- LuPtSi₂ [Cmcm, No. 63]: r2SCAN majority-minus-minority spin polarisation of the current 0.00 %, smallest principal plasma frequency 3.48 eV, highest Drude plasma frequency along any direction 5.62 eV, ρ0λ 16.8 10⁻¹⁶ Ω m², ρλ figure of merit along the optimum axis 12.0 10⁻¹⁶ Ω m², product of bulk resistivity and mean free path along the least favourable axis 27.9 10⁻¹⁶ Ω m²
- Ba₂Pd [Pnma, No. 62]: r2SCAN+rVV10 majority-minus-minority spin polarisation of the current 0.00 %, root-mean-square band velocity at EF 2.75 10⁵ m/s, smallest principal plasma frequency 1.57 eV, ρ0λ 32.7 10⁻¹⁶ Ω m², ρλ figure of merit along the optimum axis 26.8 10⁻¹⁶ Ω m², product of bulk resistivity and mean free path along the least favourable axis 56.8 10⁻¹⁶ Ω m²
- CrB-type CaSi [Cmcm, No. 63]: r2SCAN majority-minus-minority spin polarisation of the current 0.00 %, smallest principal plasma frequency 1.93 eV, highest Drude plasma frequency along any direction 3.32 eV, ρ0λ 31.0 10⁻¹⁶ Ω m², ρλ figure of merit along the optimum axis 22.0 10⁻¹⁶ Ω m², product of bulk resistivity and mean free path along the least favourable axis 51.8 10⁻¹⁶ Ω m²
- AgHgY₂ [Fm3̄m, No. 225]: r2SCAN majority-minus-minority spin polarisation of the current 0.00 %, smallest principal plasma frequency 4.38 eV, highest Drude plasma frequency along any direction 4.38 eV, ρ0λ 13.7 10⁻¹⁶ Ω m², ρλ figure of merit along the optimum axis 13.7 10⁻¹⁶ Ω m², product of bulk resistivity and mean free path along the least favourable axis 13.7 10⁻¹⁶ Ω m²
- InSe₄Zr₂ [P2/m, No. 10]: r2SCAN+rVV10 majority-minus-minority spin polarisation of the current 0.00 %, root-mean-square band velocity at EF 4.75 10⁵ m/s, smallest principal plasma frequency 1.44 eV, ρ0λ 31.2 10⁻¹⁶ Ω m², ρλ figure of merit along the optimum axis 20.7 10⁻¹⁶ Ω m², product of bulk resistivity and mean free path along the least favourable axis 116.6 10⁻¹⁶ Ω m²
- BiGe₄Te₅ [R3̄m, No. 166]: r2SCAN majority-minus-minority spin polarisation of the current 0.00 %, smallest principal plasma frequency 4.35 eV, highest Drude plasma frequency along any direction 5.74 eV, ρ0λ 17.4 10⁻¹⁶ Ω m², ρλ figure of merit along the optimum axis 13.2 10⁻¹⁶ Ω m², product of bulk resistivity and mean free path along the least favourable axis 20.7 10⁻¹⁶ Ω m²
- CdNd₂Ni₂ [P4/mbm, No. 127]: r2SCAN majority-minus-minority spin polarisation of the current 0.00 %, smallest principal plasma frequency 3.22 eV, highest Drude plasma frequency along any direction 3.82 eV, ρ0λ 17.5 10⁻¹⁶ Ω m², ρλ figure of merit along the optimum axis 13.4 10⁻¹⁶ Ω m², product of bulk resistivity and mean free path along the least favourable axis 20.6 10⁻¹⁶ Ω m²
- B₂C₅Th₄ [C2/m, No. 12]: r2SCAN majority-minus-minority spin polarisation of the current 0.00 %, smallest principal plasma frequency 1.37 eV, highest Drude plasma frequency along any direction 1.80 eV, ρ0λ 62.9 10⁻¹⁶ Ω m², ρλ figure of merit along the optimum axis 50.5 10⁻¹⁶ Ω m², product of bulk resistivity and mean free path along the least favourable axis 87.4 10⁻¹⁶ Ω m²